binary-encounter-Bethe (BEB) theory on Hartree-Fock orbitals with an ωB97M-V threshold gives gaseous HfCl3(NEt2) (name: trichloro(diethylamido)hafnium) (remark: not checked against measurements; Hartree-Fock's electronic state may differ from DFT's) a total ionization cross section at an incident electron energy of 10 eV of 0.154 Å², a total ionization cross section at an incident electron energy of 12 eV of 0.455 Å², a total ionization cross section at an incident electron energy of 15 eV of 2.41 Å², a total ionization cross section at an incident electron energy of 20 eV of 8.13 Å², a total ionization cross section at an incident electron energy of 30 eV of 16.3 Å² and a total ionization cross section at an incident electron energy of 50 eV of 23.1 Å².
rev-vdW-DF2 predicts that Ru(10-15) (stepped surface) with Ti on one top-plane Ru site (remark: this method missed its lab check on pure metals) has a formation energy of substitutional Ti on the Ru site (referenced to the elemental solids) of -1.66 eV and a ΔE_seg (this site minus the equivalent site at 3.9 Å depth) of -0.44 eV.
HISS predicts that interstitial O in amorphous In-Zn oxide (In:Zn = 1:5) (at a site where it rests at charge 0 as a peroxide ion, with O bonded to Zn at 1.96 Å, Zn at 2.01 Å, Zn at 2.17 Å, and O bonded to Zn at 2.05 Å, In at 2.20 Å) (remark: a learned potential made the glass; not checked against measurements, and a related check on crystals missed; one site in one model) has a (0/2-) charge transition level below the CBM of 0.95 eV and a (0/2-) charge transition level above the VBM of 1.90 eV.
DFT-r2SCAN predicts that an O atom (bonded to 1 In, 1 Ga and 1 Zn; 2.93 Å from the defect) at interstitial H (charge +1; as a hydroxyl; nearest metals Ga at 2.5 Å, Ga at 2.5 Å, In at 2.7 Å, In at 2.7 Å and In at 3.0 Å) in InGaZnO4 (amorphous, quench rate = 3 K/ps) (remark: such values missed their lab check; a learned potential made the glass) has a ¹⁷O quadrupolar coupling constant C_Q of 5.19 MHz and a η (EFG) of 0.17.
ωB97M-V/SMD//B3LYP-D4 with no outer waters gives aqueous-phase [Cu(H2O)6]2+ (octahedral, S = 1/2) a q_IAO(Cu) of 1.49 e, an average net charge per water ligand from IAO population analysis of 0.09 e, an intrinsic atomic orbital (IAO) charge of the most positive hydrogen of 0.442 e and a net spin population (α − β) on Cu of 0.81.
r²SCAN with half a core hole predicts that an O atom (of a hydroxyl; neighbours In at 2.20 Å (which has 6 O), Zn at 2.23 Å (4 O), In at 2.33 Å (6 O); H at 0.974 Å; 0.97 Å from the defect) at interstitial H (charge +1; as a hydroxyl; nearest metals In at 2.6 Å, Zn at 2.6 Å, In at 2.7 Å, In at 2.8 Å and Ga at 3.2 Å) in non-crystalline In–Ga–Zn oxide with [In]:[Ga]:[Zn] = 4:1:1 (convolved with a 1 eV broadening function, energies calibrated on the observed peak of ZnO) (remark: not checked against measurements; a learned potential made the glass) has an O K-edge XANES peak height (absolute cross section, peak 1 of 3) of 1.32 Mb, a maximum cross-section σ_max of O K-edge absorption peak 2 of 3 of 0.97 Mb and a peak absorption cross section σ_peak at the oxygen K edge (3rd peak out of 3) of 0.48 Mb.
DFT-r2SCAN gives a Ga atom (bonded to 4 O; to 5 O without the defect; 2.35 Å from the defect) at interstitial H (charge +1; as a hydroxyl; nearest metals Ga at 2.3 Å, Ga at 2.3 Å, Ga at 2.5 Å, Ga at 2.9 Å and In at 3.2 Å) in amorphous ternary oxide containing indium and gallium in a mole ratio of 1 to 1 (remark: such values missed their lab check; a learned potential made the glass) a ⁷¹Ga quadrupole coupling constant (C_Q) of -13.5 MHz and a η (EFG) of 0.68.
r²SCAN+rVV10 gives the band of the symmetric N-H stretch of weakly hydrogen-bonded NH2 bonded to Ga (6 modes per cell) on GaN(0001) with three NH2 and one NH3 per four surface Ga atoms (one adsorbate on each) (cell covering 1.0 square nanometres) (remark: not checked against measurements; the slab has an unscreened polarization field) an out-of-plane IR intensity per cell of 0.5 km/mol.
DFT-r2SCAN gives the H interstitial in Al3Nb (I4/mmm) (Strukturbericht D0_22) (remark: not checked against measurements) a defect formation energy relative to the lowest-energy H site at the Al-rich limit where a native defect becomes spontaneous of 0.30 eV, a defect formation energy relative to the lowest-energy H site at the Nb-rich limit where a native defect becomes spontaneous of 0.00 eV and a formation energy above that of the most favorable H site, for chemical potentials at the middle of their allowed range of 0.00 eV.
LAK with a full core hole on r²SCAN geometries predicts that an O atom (neighbours Zn at 1.98 Å (which has 4 O), In at 2.08 Å (5 O), In at 2.12 Å (5 O)) in non-crystalline In–Ga–Zn oxide with [In]:[Ga]:[Zn] = 5:1:3 (undefected host, quenched structure no. 4, broadening width 1 eV, energies corrected to reproduce the experimental peak in ZnO) (remark: not checked against measurements; a learned potential made the glass) has an O K-edge XANES peak height (absolute cross section, peak 1 of 4) of 0.88 Mb, a maximum cross-section σ_max of O K-edge absorption peak 2 of 4 of 0.82 Mb, a peak absorption cross section σ_peak at the oxygen K edge (3rd peak out of 4) of 0.63 Mb and a peak absorption cross section σ_peak at the oxygen K edge (4th peak out of 4) of 0.40 Mb.
DFT-PBEsol predicts that (Li, Ga)-codoped w-ZnO with Li on 25% and Ga on 25% of cation sites (unstressed, disorder represented by a single Zn24Li12Ga12O48 quasirandom cell) (remark: not checked against measurements) has a piezoelectrically stiffened longitudinal sound velocity along the c axis of 6.09 km s⁻¹.
RPBE-D3//r²SCAN+rVV10 predicts that Ru(acac)3 adsorbed on β-Si3N4(0001) with 6.0 NH2 and 6.0 NH per nm² (non-dissociative adsorption, θ = 0.67 nm⁻²) (remark: not checked against measurements) has an adsorption energy (negative if bound) of -1.01 eV.
r²SCAN ΔSCF on HSE06 geometries gives the mean line of the regular Si atoms inside the amorphous SiO2 in a stack of SiO2 on (111) silicon (model 2) (remark: one small model of the interface; includes this model's interface dipole) a Si 2p core-electron binding energy (CEBE) from the Si VBM, with one-line calibration to experiment of 103.43 eV.
DFT-r2SCAN gives a Ga atom (bonded to 4 O; to 5 O without the defect; 3.17 Å from the defect) at an O vacancy (charge +2; the missing O was bonded to 3 In and 1 Ga; nearest metals Ga at 2.1 Å, In at 2.4 Å, In at 2.6 Å, Ga at 3.2 Å and In at 3.3 Å) in amorphous ternary oxide containing indium and gallium in a mole ratio of 2 to 1 (remark: not checked against measurements; a learned potential made the glass; without the cell's charged background, about 0.2 eV higher per unit of positive charge; with the core hole its sign may differ) an initial-state ΔBE(Ga 1s) vs. the Ga mean in the defect-free film of -0.37 eV and a Ga 1s binding energy shift in the initial-state approximation, relative to the same atom without the defect of -0.16 eV.
RPBE on r²SCAN+rVV10 geometries predicts that a shorted capacitor of polar (Pca21) Hf0.5Zr0.5O2 (001) between Mo(110) electrodes (8 cation planes thick, ordered alloy, bcc Mo strained to fit the film, abrupt single-domain model, polarization counted from cubic fluorite, with 1/2 N added for each outermost cation at its top interface, polarized toward the top interface) (remark: not checked against measurements) has a change in electron barrier height at the top interface relative to the stoichiometric interface of 0.17 eV.
r²SCAN+rVV10 predicts that an N atom (in C8H24N4Ta; bonded to 2 C and Ta; accepting an H bond from O; one of 4 alike) of the adsorbed product of the step O-H* + Ta(NMe2)5 → O-Ta(NMe2)4* + HNMe2 on α-cristobalite SiO2(101) with 4.9 single silanols per nm² (coverage 0.61 per nm²) (remark: the product may have lower forms) has a d_min(N–C) of 1.46 Å, a maximum N–C bond length of 1.47 Å, a bonded N–Ta distance of 2.07 Å, a d(H···A) of the H-bond accepted from O of 1.72 Å and a height above the topmost non-hydrogen atom of the adsorbate-free surface of 1.9 Å.